Calculations on WMoSi4 [P4/mmm] with r²SCAN yield a ΔH<sub>f</sub> of -0.4 eV/atom.
Calculations on BaSiN2 [Cmce] with r²SCAN yield a ΔH<sub>f</sub> of -1.4 eV/atom.
Calculations on monoclinic W<sub>2</sub>Sr<sub>3</sub>O<sub>9</sub> [C2/c, No. 15] with r²SCANh yield a ΔH<sub>f</sub> of -2.9 eV/atom.
Calculations on monoclinic ZnCdSb<sub>3</sub>As [P2<sub>1</sub>/c, No. 14] with r²SCAN yield a ΔH<sub>f</sub> of -0.1 eV/atom.
With r²SCAN+rVV10, we obtain for hexagonal SnCu<sub>3</sub> [P6<sub>3</sub>/mmc, No. 194] a ΔH<sub>f</sub> of 0.0 eV/atom. As measured, SnCu3 (phase not stated) has a formation enthalpy of -8 kcal/mol.
Calculations on rhombohedral Ca<sub>4</sub>GeTe<sub>5</sub> [R-3m, No. 166] with r²SCAN+rVV10 yield a ΔH<sub>f</sub> of -1.5 eV/atom.
Calculations on cubic NbCa<sub>4</sub>Li<sub>3</sub>Si<sub>4</sub> [P-43m, No. 215] with r²SCAN yield a ΔH<sub>f</sub> of -0.3 eV/atom.
Calculations on rhombohedral TiAlN<sub>2</sub> [R-3m, No. 166] with r²SCAN+rVV10 yield a ΔH<sub>f</sub> of -1.6 eV/atom.
With r²SCAN, we obtain for Hf4Ni4Ga2SbAs [I-4] a ΔH<sub>f</sub> of -0.8 eV/atom.
Calculations on tetragonal AlInN<sub>2</sub> [P-4m2, No. 115] with r²SCAN yield a ΔH<sub>f</sub> of -0.8 eV/atom.
Calculations on Zr2TiGeO8 [I-42m] with r²SCAN yield a ΔH<sub>f</sub> of -3.1 eV/atom.
With r²SCAN, we obtain for tetragonal SnGa<sub>2</sub>MoTa<sub>8</sub> [P4<sub>2</sub>/mmc, No. 131] a ΔH<sub>f</sub> of -0.1 eV/atom.
Calculations on orthorhombic Sn<sub>2</sub>Rb<sub>2</sub>O<sub>3</sub> [Pmmn, No. 59] with r²SCAN yield a ΔH<sub>f</sub> of -1.6 eV/atom.
Calculations on rhombohedral IrReY<sub>2</sub>BaH<sub>12</sub> [R3m, No. 160] with r²SCAN yield a ΔH<sub>f</sub> of -0.5 eV/atom.
Calculations on triclinic Al<sub>6</sub>Mg<sub>5</sub>O<sub>14</sub> [P-1, No. 2] with r²SCAN yield a ΔH<sub>f</sub> of -3.2 eV/atom.
Calculations on orthorhombic FeSbP<sub>4</sub>O<sub>14</sub> [Pna2<sub>1</sub>, No. 33] with r²SCAN+U yield a ΔH<sub>f</sub> of -2.2 eV/atom.